VO(AsO4) (Pnma)
functional: DFT (r2SCAN)
formation energy from the elements: -1.86 eV atom⁻¹

sodium protactinium oxide (NaPaO$_3$) (R3c)
functional: DFT (r2SCAN)
separation between the STH level and the top of the valence band: 0.87 eV
self-trapping energy E$_{ST}$ of a hole: 0.11 eV

thulium platinum arsenide (TmPtAs) (P$\bar{6}$m2), (10$\bar{1}$1)-oriented surface, sites: 1
functional: RPA, on RPBE's structures
adsorption energy ΔE$_{ads}$ of H at the random-phase approximation (RPA) level: -0.52 eV

Os$_4$GeSi$_3$ (R3)
functional: DFT (r2SCAN)
r2SCAN electronic dielectric constant: 21.76